| compound | space group | case | functional | remark | result |
|---|---|---|---|---|---|
| *CHC(O)O → *CC(O)O + *H over Ir(211) | - | - | optB88-vdW//rev-vdW-DF2 | the same calculation in rev-vdW-DF2 missed its lab check; the saddle has no imaginary mode on a rigid slab; the saddle is mainly another motion than the bond's breaking | activation energy from the adsorbed reactant 0.87 eV |
| surface reaction SiClI2_ads → SiClI_ads + I_ads on NiSi(111), Ni/Si termination | - | - | harmonic transition-state theory on r2SCAN+rVV10//rev-vdW-DF2 | the same calculation in rev-vdW-DF2 missed its lab check on barriers | base-10 logarithm of the forward reaction rate constant in s⁻¹ at 200 °C 12.0; base-10 logarithm of the forward reaction rate constant in s⁻¹ at 300 °C 12.1; base-10 logarithm of the forward reaction rate constant in s⁻¹ at 400 °C 12.2 |
| interstitially incorporated Co in amorphous SiO2 | - | averaged over the lowest-energy site in each cell | r2SCAN+rVV10 on r2SCAN geometries | not checked against measurements; a learned potential made the glass | ε(2+/+) − Ev 1.89 eV; ε(+/0) − Ev 3.89 eV; acceptor ionization energy (0/-) 4.76 eV |
| reactant complex (RC) for the abstraction SiH3N(CH3)2(g) + Cl(g) → SiH2N(CH3)2(g) + HCl(g) | - | total electron spin 1/2 | ωB97X-D3(BJ) | - | net spin population on the first reactant fragment 0.48 |
| palladium (100) surface | - | - | DFT-PBEsol | - | Ed − EF (outermost-layer Pd atoms) -1.73 eV |
| separation of the isolated, weakly bound cluster anion HSCH2CH2SH⁻ into HSCH2CH2S and H⁻ | - | parent molecule: 1,2-ethanedithiol | ωB97M-V//ωB97X-D3(BJ) | not checked against measurements; the ion is at best metastable | 0 K dissociation energy 2.64 eV |
| monoclinic HfO2 | P2_1/c | B substituting for Hf, charge +1, spin 1, about C1 symmetry, nucleus: B with 3 O at 1.36 to 1.40 Å and 1 Hf at 2.55 Å, part of the defect, 3.08 Å from the atom with the most spin | r2SCAN on HSE06 geometries | a lower, rearranged state exists | CQ(¹¹B) 3.44 MHz; site spin magnetisation (Voronoi-cell integration) -0.001 electrons |
| formation of CH3C* and adsorbed atomic carbon from CH3CC* on Ru/Si-terminated RuSi(110) (structure type CsCl) | - | - | RPBE//rev-vdW-DF2 | a much lower path may exist | activation energy from the adsorbed reactant 1.84 eV |
| clean cobalt (0001) surface | - | reaction Ru(EtCp)2 → C14H17Ru* + H* (by C-H scission; Ru(EtCp)2 = bis(ethylcyclopentadienyl)ruthenium) at a full inhibitor layer of acetic acid (bound by AcOH → C2H3O2* + ½ H2; 6.8 per nm²), surface cell area 1.47 nm² | optB88-vdW//r2SCAN+rVV10 | not checked against measurements; the inhibitors move aside, over an unknown barrier | ΔE_rxn (separated reactants → adsorbed products) 1.10 eV |
| Si3Ge (space group P-4m2) in which Sb replaces 2.08% of the Si atoms (7.5×10²⁰ cm⁻³) | - | ordered alloy, periodic array of neutral dopants, site beside 2 Si and 2 Ge, at the undoped r2SCAN lattice, site symmetry mm2, no spin-orbit coupling | TASK on r2SCAN geometries | not checked against measurements; another form is close in energy, and other methods may prefer it | energy of the conduction valley at 0.33 of the way from Γ to Z relative to the band edge (undoped host) 0.254 eV; change on doping in the energy of the conduction valley at 0.33 of the way from Γ to Z relative to the band edge 0.001 eV |
| gas-phase DI channel e⁻ + NHF → 2e⁻ + NF⁺ + H | - | - | CCSD(T)//ωB97X-D3(BJ) | not checked against measurements | reaction threshold energy from thermochemistry at 0 K 15.35 eV |
| wurtzite-type CoO(0001) surface with a bridging OH coverage of 5.7 nm⁻² (model of the native oxide of Co) | - | reaction [C6H5N]H* + HfCl4 → [C6H5N]HfCl3* + HCl at a full inhibitor layer of aniline (bound by aniline + OH* → C6H6N* + H2O; 3.6 per nm²), lateral cell area 1.40 nm², under 10 Pa of gas | transition-state theory on HSE06-D3(BJ)//r2SCAN+rVV10 | not checked against measurements; from a constrained structure, not a true saddle; the products lie above the transition state; with estimated vibrations | log10(k/s⁻¹) from the adsorbed state at 250 °C -20.9 |
| HfF4(100) with one added HfF4 unit | - | reaction Hf(acac)3* + F* + Hacac(g) → Hf(acac)4* + HF(g) at the added Hf atom (originally bonded to 6 F), 1.52 nm² cell | HSE06-D3(BJ)//r2SCAN+rVV10 | not checked against measurements; a state may be metastable; crowded by its periodic images | reaction energy of the ligand uptake step 0.78 eV |
| quartz (SiO2) | P3_221 | F–F defect pair (F_i–F_i), charge -1, spin 1/2, about C1 symmetry, nucleus: Si with 4 O at 1.60 to 1.63 Å, 3.44 Å from the atom with the most spin | DFT-HSE06 | this charge is never the stable one; HSE06, which gave the structure, may spread the hole too far | site spin magnetisation (Voronoi-cell integration) 0.003 electrons; l = 0 projected spin population in the atom's PAW sphere -0.002 electrons; PAW-sphere p spin population of the atom -0.002 electrons; Nd↑ − Nd↓ in the atom's PAW sphere 0.003 electrons |
| gaseous GaBr3(OH2) | - | - | PBE0-D3(BJ) | - | molecular dipole moment 4.06 D; E(HOMO) -8.21 eV; theoretical E_LUMO − E_HOMO 6.54 eV; ZPE correction to the electronic energy 73.5 kJ mol⁻¹; S° at T = 298 K 418 J/(mol K); ω of the strongest IR band (harmonic) 546 cm^-1 |
| tetragonal P42/nmc HfO2 with Gd substituting 12.5% of the cation sites and charge-compensating vacancies on 3.12% of the O sites | - | σ = 0, single SQS configuration, Hf28Gd4O62 | DFT-PBEsol | not checked against measurements; the tetragonal cell is distorted, and is tetragonal only on average; the cell is held, and may deform if free | mean optical dielectric constant 5.06 |
| bare TiN(100) | - | O atom (bonded to H and C; donating an H bond to N) of intact adsorbed acetic acid, coverage 0.86 per nm² | r2SCAN ΔSCF on r2SCAN+rVV10 geometries | its lab check passed, but had no case like this; the hole is probably overscreened in this small cell | BE(O 1s) relative to the Fermi edge with single-line experimental calibration 533.77 eV |
| gaseous Cu(hfac)(vtms) | - | 10 Pa in 100 Pa of N2, hfac: hexafluoroacetylacetonate, vtms: vinyltrimethylsilane, SiC5H12 | unimolecular rate theory on ωB97M-V//PBE0-D3(BJ) | this method missed its lab check on main-group rates | log10 of the upper limit to the total single-step unimolecular decomposition rate in s⁻¹ at 100 °C -3.9; log10 of the upper limit to the total single-step unimolecular decomposition rate in s⁻¹ at 200 °C 1.1; log10 of the upper limit to the total single-step unimolecular decomposition rate in s⁻¹ at 300 °C 4.4; log10 of the upper limit to the total single-step unimolecular decomposition rate in s⁻¹ at 400 °C 6.4; lower bound on the temperature at which the total one-step unimolecular decomposition rate reaches 0.01 s⁻¹ 130 °C |
| clean molybdenum (110) surface | - | reaction InMe3 → InMe2* + Me* (InMe3 = trimethylindium) at a full inhibitor layer of aniline (bound by aniline → C6H6N* + ½ H2; 2.6 per nm²), surface cell area 1.54 nm² | r2SCAN+rVV10 | an unconfirmed saddle | Bader atomic charge of the In atom taking part in the reaction, at the transition state 1.28 e; Bader atomic charge of the C atom taking part in the reaction, at the transition state -0.43 e |
| peroxo defect of charge +2 arising from hole self-trapping in noncrystalline In-Zn oxide (In:Zn molar ratio 1:5) | - | - | DD-PBE0 | a learned potential made the glass; not checked against measurements, and a related check on crystals missed | site-to-site spread (1σ) in the +2/0 transition level for sites at the top of the valence band 0.20 eV; standard deviation among valence-band-edge sites of the +2/0 charge-state transition level referenced to the valence band maximum 0.15 eV |
| oxygen interstitial defect in amorphous In-Ga-Zn oxide of metal composition In:Ga:Zn = 4:2:3 | - | at a site where it rests at charge 0 as a peroxide ion, with O bonded to Ga at 1.96 Å, Zn at 2.07 Å, and O bonded to Zn at 2.19 Å, In at 2.29 Å, In at 2.37 Å | DFT-HSE06 | a learned potential made the glass; not checked against measurements, and a related check on crystals missed; the RPA puts such levels lower in energy; one site in one model | Ec − ε(0/2-) 0.44 eV |
| Ca and Ta co-doped wurtzite AlN (25% and 12.5% of cation sites, respectively) | - | fully relaxed, single Al30Ca12Ta6N48 SQS, single domain | DFT-PBEsol | not checked against measurements | piezoelectric stress constant e33 2.25 C/m2; piezoelectric stress constant e31 -0.42 C/m2; piezoelectric stress constant e15 -0.30 C/m2; e31,f -2.02 C/m2 |
| GaP | F-43m | Be on Ga's site at the perfect screw dislocation, Burgers vector 1/2⟨110⟩, line along ⟨110⟩, core structure: glide set, reconstructed with a double period, one defect per 15.4 Å of line | DFT-r2SCAN | this method missed its lab check in Si | segregation energy to the dislocation with EF at VBM + 0.16 eV, sign chosen so that positive means attraction 1.00 eV; segregation energy to the dislocation with EF at VBM + 1.38 eV, sign chosen so that positive means attraction 0.10 eV |
| gas-phase dissociative electron attachment e⁻ + Ta(O)Me3 → Ta(O)Me2⁻ + CH3 | - | - | ωB97M-V//ωB97X-D3(BJ) | not checked against measurements | reaction threshold energy from thermochemistry at 0 K 2.46 eV |